Calculated properties

dissociation of adsorbed SiClI2 into adsorbed SiClI and I on Mo/Si-terminated tetragonal MoSi2(110)
functional: rev-vdW-DF2
remark: further bonds break past the saddle
silicon-iodine distance in the activated complex (bond being broken): 3.75 angstrom
magnitude of the TS imaginary frequency with the slab atoms held fixed: 29 cm⁻¹
q_Bader(ads) at the TS: -0.55 e
zero-point energy correction to the forward activation energy: 0.00 eV

elementary step SiIOC(CH3)(CHC(CH3)(O))* → SiOC(CH3)(CHC(CH3)(O))* + I* over the Si-terminated CoSi2(111) slab
functional: rev-vdW-DF2
silicon-iodine distance in the activated complex (bond being broken): 2.98 angstrom
magnitude of the TS imaginary frequency with the slab atoms held fixed: 43 cm⁻¹
q_Bader(ads) at the TS: -1.32 e
zero-point energy correction to the forward activation energy: -0.01 eV

formation of SiHI* and an adsorbed iodine atom from SiHI2* on silicon-terminated C49-type TiSi2(021) (Miller indices for a < c < b)
functional: rev-vdW-DF2
remark: the saddle has no imaginary mode on a rigid slab; the surface itself rearranges
silicon-iodine distance in the activated complex (bond being broken): 3.54 angstrom
q_Bader(ads) at the TS: -0.74 e
zero-point energy correction to the forward activation energy: 0.00 eV